Task: estimate the PBEsol at r²SCAN's lattice result for a defect pair of a vacant As site and a Si-on-Ga substitution (VAs–SiGa) in zinc-blende AsGa (Cs-symmetric defect, net charge 0).
Answer: mean Si–As distance over 3 neighbors of the defect Si atom in a 64-site cell with one k-point 2.469 Å